Computed values

optB88-vdW//rev-vdW-DF2 run on dissociation of adsorbed RhF6 into adsorbed RhF5 and F on H-precovered Rh(111) (9.9 H atoms per nm²), 1.01 nm² cell (remark: the same calculation in rev-vdW-DF2 missed its lab check on clean surfaces' barriers; it binds differently on the clean surface) finished: transition-state energy relative to that on the clean surface, both referenced to the gas phase = 0.50 eV
r²SCAN+rVV10//rev-vdW-DF2 run on surface reaction CH3OH* → CH3O* + H* over Ru(10-15) at a Me-amd coverage of 2.4 per nm², 1.69 nm² cell, Me-amd: N,N'-dimethylacetamidinate (remark: the same calculation in rev-vdW-DF2 missed its lab check on clean surfaces' barriers; the clean surface's cell may differ in width) finished: transition-state energy relative to that on the clean surface, both referenced to the gas phase = 0.56 eV
RPBE//rev-vdW-DF2 run on reaction Ir(Me-amd)(CO)2* + O* → Ir(CH3NC(CH3)NCH2)(CO)2* + OH* on Ir(111) precovered with 7.4 O per nm², 1.61 nm² cell, Me-amd: N,N'-dimethylacetamidinate (remark: the clean surface's cell may differ in width) finished: transition-state energy relative to that on the clean surface, both referenced to the gas phase = 1.95 eV
optB88-vdW//rev-vdW-DF2 run on Si2H6(ads) → SiH3SiH2(ads) + H(ads) on Si-terminated tetragonal MoSi2(112), PF3-precovered at 4.0 nm⁻², 1.24 nm² cell (remark: the same calculation in rev-vdW-DF2 missed its lab check on clean surfaces' barriers; the layer has a lower arrangement that the search missed; the surface itself rearranges; counts from the reactant's rearranged layer; the top may be too high, as its layer is in a higher form than the reactant's; the search may have missed a lower arrangement of the layer; it binds differently on the clean surface) finished: transition-state energy relative to that on the clean surface, both referenced to the gas phase = -0.11 eV
r²SCAN+rVV10//rev-vdW-DF2 run on SiH3Cl* dissociating to SiH3* + Cl* on Ni/Si-terminated NiSi(111) at 1.3 iPr-amd/nm², 1.54 nm² cell, iPr-amd: N,N'-diisopropylacetamidinate (remark: the same calculation in rev-vdW-DF2 missed its lab check on clean surfaces' barriers; the clean surface was searched harder than the layer; only an estimate, as no saddle converged; the clean surface's cell may differ in width; it binds differently on the clean surface) finished: transition-state energy relative to that on the clean surface, both referenced to the gas phase = -0.54 eV
r²SCAN+rVV10//rev-vdW-DF2 run on reaction Si3H8* → SiH3SiH2* + SiH3* on Si-terminated C54-TiSi2(111) precovered with 3.9 (Cp) per nm², 1.82 nm² cell (remark: the same calculation in rev-vdW-DF2 missed its lab check on clean surfaces' barriers; the layer has a lower arrangement that the search missed; the saddle has no imaginary mode on a rigid slab; the layer rearranges into a higher form than its reference, and a lower one may exist; DFT didn't follow the whole path; it binds differently on the clean surface; the clean surface's cell may differ in width) finished: transition-state energy relative to that on the clean surface, both referenced to the gas phase = 2.55 eV
RPBE//rev-vdW-DF2 run on SiCl4* → SiCl3* + Cl* step on CsCl-type RuSi(110) with Ru/Si termination and a tmm precoverage of 2.1 nm⁻², 0.97 nm² cell, tmm: trimethylenemethane (remark: DFT didn't follow the whole path; the clean surface's value is doubtful) finished: transition-state energy relative to that on the clean surface, both referenced to the gas phase = -0.03 eV
rev-vdW-DF2 run on reaction Mo(CH2CHCH2)Cp(CO)2* + O* → Mo(CH2CHCH)Cp(CO)2* + OH* on Mo(110) precovered with 4.6 O per nm², 1.75 nm² cell (remark: this method missed its lab check on clean surfaces' barriers; the clean surface's cell may differ in width; it binds differently on the clean surface) finished: transition-state energy relative to that on the clean surface, both referenced to the gas phase = 0.45 eV
RPBE//rev-vdW-DF2 run on SiCl4* dissociation to SiCl3* and Cl* on the Co/Si-terminated CoSi(100) surface at a preadsorbed PF3 coverage of 3.4 nm⁻², 1.17 nm² cell (remark: DFT didn't follow the whole path) finished: transition-state energy relative to that on the clean surface, both referenced to the gas phase = 0.52 eV
rev-vdW-DF2 run on the reaction Si2Cl6* → SiCl2SiCl3* + Cl* on Si-terminated PtSi(011) (axes b < a < c) precovered with 3.8 PF3 per nm², 1.58 nm² cell (remark: this method missed its lab check on clean surfaces' barriers; the layer has a lower arrangement that the search missed; the surface itself rearranges; DFT didn't follow the whole path; it binds differently on the clean surface) finished: transition-state energy relative to that on the clean surface, both referenced to the gas phase = 0.47 eV
rev-vdW-DF2 run on reaction Ru(C6H6)(chd)* → Ru(cyclo[CH2CHCHCHCHCH])(C6H6)* + H* on Al-terminated RuAl(100) precovered with 16.1 H per nm², 1.61 nm² cell, chd: 1,3-cyclohexadiene (remark: this method missed its lab check on clean surfaces' barriers; DFT didn't follow the whole path; it binds differently on the clean surface) finished: transition-state energy relative to that on the clean surface, both referenced to the gas phase = 0.09 eV